DFT results

With DFT (r2SCAN), we obtain for FeIr4 in #12 (-1% biaxial strain parallel to (001)) a density of states within about 0.4 eV of the Fermi level of 0.744 states/eV per atom and a largest spin moment on one atom of 3.047 μB.
With SevenNet-0 (machine-learned potential), we obtain for VMoPd8 in #83 an energy of formation of -0.17 eV per atom.
With rev-vdW-DF2, we obtain for NCl in #225 a volume of 12.5 Å³ per atom.
Calculations on TaWMo4RuIr in #25 with DFT (PBEsol) yield a volume of 15.3 Å³ per atom.
Calculations on Au6In5Bi in #155 (under uniaxial strain of +1.5% in the [1-100] direction) with DFT (PBEsol) yield a volume of 22.5 Å³ per atom.
Calculations on Ti3WRu3Co in #99 with DFT-LDA (remark: doubtful; without LO-TO splitting) yield a top optical phonon of 354 cm⁻¹.
Calculations on W2VSnS8 in #44 with HSE12s yield a net moment of 0.12 μB per atom.
Calculations on Nb5CrMn4 in P4/mmm with DFT (PBEsol) yield a volume of 14.0 Å³ per atom.
Calculations on VS2H in #160 (ε = +3% along [1-100], all other strain components zero) with DFT-LDA yield a hole mass (harmonic mean over directions) of 2.036 m_e.
Calculations on Ga5Al3Se5S3 in #156 (pressurized to 6 GPa) with r2SCAN+D3(BJ) yield a change in volume of -11.46 %.
With MVS, we obtain for In5AlN3As3 in #156 a density of states within about 0.4 eV of the Fermi level of 0.118 states/eV per atom.
Calculations on Ag2Ga3Sn in #12 with optB88-vdW yield an energy of formation of 0.08 eV per atom.
Calculations on AlB6As7 in R3 with PET-OMat-S (machine-learned potential) yield a volume of 15.2 Å³ per atom.
With PBE0, we obtain for chalcopyrite CuGaTe2 (ε = +3% along [100], all other strain components zero) a calculated smallest direct gap of 1.760 eV. When unstrained CuGaTe2 (chalcopyrite, I-42d) is measured, the band gap is 1.23 eV.
With DFT (r2SCAN), we obtain for IrPd7 in #225 a Poisson's ratio (Hill average) of 0.366, a longitudinal speed of sound in a polycrystal of 4.713 km/s, a transverse speed of sound in a polycrystal of 2.169 km/s and an elastic Debye temperature of 296.1 K.
With SevenNet-0 (machine-learned potential), we obtain for ZrFeSb in P63mc a lowest optical phonon at the zone centre (negative if imaginary) of 93.81 cm⁻¹.